Calculated properties

monoclinic indium scandium oxide (InSc3O6) [No. 8] | DFT (PBE) | ρ 4.550 g/cc | average nearest-neighbour interatomic distance 2.055 Å | a 12.00 Å | b-axis length 3.206 Å | c-axis lattice parameter 6.843 Å | interaxial angle β in the conventional cell 106.6 deg
zinc telluride, (111) biaxial strain, ε = +1% | DFT (PBE) (remark: doubtful) | average electronic part of the relative permittivity 9.226 [observed: unstrained ZnTe (sphalerite, F-43m): electronic permittivity 7.28]
orthorhombic ordered Mo0.75W0.25S2 [No. 44] | r2SCAN+rVV10 | calculated lowest direct bandgap 1.632 eV
orthorhombic tin monoxide [No. 31] | rVV10 | harmonic mean of the directional hole effective masses 0.932 m0
rhombohedral yttrium scandium indium nitride (YSc2In2N5) [No. 166], under biaxial strain of +1% in the (11-20) plane, other dimensions fixed | DFT (PBEsol) | average nearest-neighbour interatomic distance 2.307 Å | shortest bond length from N to its first coordination sphere 2.266 Å | longest N–neighbour distance in the first coordination sphere 2.363 Å
Ru4Ir [P-3m1], -1.5% uniaxial strain along [0001] | DFT (PBE) | V/N 14 Å^3/atom
BiSbSe2Te, 2D sheet, uniaxial Δa/a_0 = +1%, with a the shortest lattice vector | DFT (PBEsol) | strain energy per atom 0.527 meV per atom | uniaxial membrane stress (negative in compression) 0.567 N/m
tetragonal ordered BaZr0.5Ti0.5O3 [No. 123] | RPBE | harmonic mean of the directional hole effective masses 1.309 m0